Computed values

crystal	space group	case	theory	cell volume per atom [A^3/atom]
BeZnSn2As4	I-4	-	DFT (r2SCAN)	23.7
Hf0.367Zr0.633S3	P21/m	random alloy	r²SCAN+rVV10	20.8
monoclinic LuCu2O4	#15	-	DFT (r2SCAN)	10.5
orthorhombic ZrSe5	#63	-	r²SCAN+rVV10	26.3
orthorhombic TaNiTe5	#63	-	r²SCAN+rVV10	26.7
trigonal Mo3SCl7	#156	-	r²SCAN+U+rVV10	23.7
Hf0.875Zr0.125SiO4	#141	configurationally random alloy	DFT (r2SCAN)	10.8
Si2.25Fe0.75N4	#176	configurationally random alloy	DFT (r2SCAN)	10.9
Cu2Hg0.25Co0.75GeS4	#121	configurationally random alloy	DFT (r2SCAN)	18.5
ScNb0.5Ta0.5O4	#13	configurationally random alloy	DFT (r2SCAN)	11.6
γ-InSe	#160	-	r²SCAN+rVV10	29.4
LaHIBr	R3m	-	r²SCAN+rVV10	27.7